We ran DFT (r2SCAN) on CaCuO2 (space group P4/mmm) (+1% biaxial strain in the (100) plane) and found that its lowest zone-center optical phonon frequency (negative if imaginary) is 127.1 cm-1.
We ran hybrid DFT (HSE06) on Sr2PdPt (space group R3m) (remark: without LO-TO splitting) and found that its ω_max(Γ) is 178 cm-1.
We ran r²SCAN+SOC on ordered NaIn0.5Al0.5SeS (space group #5) and found that its average volume per atom is 26.2 A^3/atom.
When intermetallic Ti3IrCo2 (space group #123) is calculated with DFT (r2SCAN) (remark: doubtful), the lowest zone-center optical phonon frequency (negative if imaginary) is 109.6 cm-1.
When ordered Sc3Si0.5Ge0.5C (space group #225) (-1.6% biaxial strain in the (001) plane) is calculated with SCAN, the N(E) within ~0.2 eV of EF is 0.436 states/eV per atom.
When Mg2Zn2SSe3 (space group P3m1) is calculated with PET-OMat-S+D3(BJ) (machine-learned potential) (remark: without LO-TO splitting), the ω_max(Γ) is 378 cm-1.
When intermetallic MoAu8 (space group #139) is calculated with hybrid DFT (HSE06), the N(E) within ~0.2 eV of EF is 0.288 states/eV per atom, the spin polarization P close to the Fermi level is -6.32 % and the maximum local spin moment is 3.128 μ_B.
We ran HSE03 on the indium aluminum phosphide InAl2P3 (space group #156) (at 1 GPa) and found that its theoretical band gap is 1.74 eV.
When the silver cadmium zirconium sulfide Ag2CdZrS4 (space group #121) (-1.5% biaxial strain in the (100) plane) is calculated with hybrid DFT (HSE06), the unit-cell edge length c is 11.56 Å, the ρ_calc is 4.602 g/cc, the average nearest-neighbor distance is 2.470 Å, the min. S–1NN distance is 2.418 Å, the maximum distance from S to its first-shell neighbors is 2.567 Å and the ε⊥ (normal to the (100) plane) is 2.202 %.
We ran HISS on Pb2HgSTe2 (space group #44) and found that its theoretical band gap is 0.00 eV.
We ran DFT (r2SCAN) on Pb7S5Se2 (space group R-3m) and found that its cell parameter a is 4.265 Å, its unit-cell edge length c is 73.12 Å, its ρ_calc is 7.648 g/cc and its average nearest-neighbor distance is 3.005 Å.
When ordered Mg0.125Zn0.875O (space group #156) is calculated with DFT-PBEsol, the E_form is -1.62 eV/atom.
When intermetallic Co2RhNi3Cd6 (space group #71) (on the lattice of Co2RhNi3Zn6) is calculated with HSEsol, the N(E) within ~0.4 eV of EF is 0.313 states/eV per atom.
When Sc3NiIn2 (space group P4/mmm) is calculated with PET-OMat-S (machine-learned potential), the E_form is -0.48 eV/atom.
When Sc2SbTe (space group #166) (on the lattice of Sc2SbSe) is calculated with PET-OMat-S (machine-learned potential) (remark: without LO-TO splitting), the ω_max(Γ) is 253 cm-1.
When intermetallic Ni3Al2Sn (space group #164) is calculated with DFT-PBEsol, the lowest zone-center optical phonon frequency (negative if imaginary) is 100.4 cm-1.